At the PBE0-D3(BJ)//ωB97X-D3(BJ) level, the F-loss channel forming GeFI2⁻ in DEA to gaseous GeF2I2 (remark: not checked against measurements) shows a 0 K thermochemical limit for the reaction of 1.07 eV.
At the B2GP-PLYP-D3(BJ)//ωB97X-D3(BJ) level, the gas-phase EI fragmentation pathway SnH2Br + e⁻ → SnHBr + H⁺ + 2e⁻ (remark: not checked against measurements) shows a 0 K thermochemical limit for the reaction of 15.05 eV.
According to ωB97M-V//ωB97X-D3(BJ), electron-impact dissociative attachment of CF3CH2I gas forming CH2ICF2 and F⁻ (parent molecule: 1,1,1-trifluoro-2-iodoethane) (remark: not checked against measurements) has a 0 K thermochemical limit for the reaction of 1.89 eV.
At the PBE0-D3(BJ)//ωB97X-D3(BJ) level, the gas-phase dissociative ionization e⁻ + AlMe2(OSiMe3) → AlMe2 + OSiMe3⁺ (rearranged) + 2 e⁻ (remark: not checked against measurements) shows a 0 K thermochemical limit for the reaction of 11.64 eV.
At the r2SCAN-D4//ωB97X-D3(BJ) level, the gas-phase dissociative electron attachment e⁻ + HfF4(C2H4) → HfF3(C2H4)⁻ + F (remark: not checked against measurements) shows a 0 K thermochemical limit for the reaction of 4.27 eV.
According to r2SCAN-D4//ωB97X-D3(BJ), the reaction PtO2(g) + e⁻ → PtO⁺(g) + O⁻(g) + e⁻ (remark: not checked against measurements) has a 0 K thermochemical limit for the reaction of 13.62 eV.
According to B2GP-PLYP-D3(BJ)//ωB97X-D3(BJ), the gas-phase dissociative electron attachment e⁻ + HfCpH3 → HfH3⁻ + Cp (remark: not checked against measurements; a ground state's spin is unsure) has a 0 K thermochemical limit for the reaction of 4.63 eV.
According to r2SCAN-D4//ωB97X-D3(BJ), PtBr2(CO)⁻ formation from gaseous PtBr2(CO)2 by electron-induced dipolar dissociation with loss of CO⁺ (remark: not checked against measurements) has a 0 K thermochemical limit for the reaction of 12.54 eV.